Simulation summary

Crystal, Symmetry, System, Method, Remark, Separation r(Co–Co) of the neighboring atoms pulled apart most when biaxially strained by 0% [Å], Separation r(Co–Co) of the neighboring atoms pulled apart most when biaxially strained by 0.8% [Å], Separation r(Co–Co) of the neighboring atoms pulled apart most when biaxially strained by 2% [Å], Separation r(Co–Co) of the neighboring atoms pulled apart most when biaxially strained by 4% [Å]
cobalt aluminide, Pm-3m, "in biaxial tension in (100), equal strains in the plane, free along its normal", r²SCAN, "run without spin, though a magnetic state lies lower at the highest stress", 2.820, 2.842, 2.876, 2.933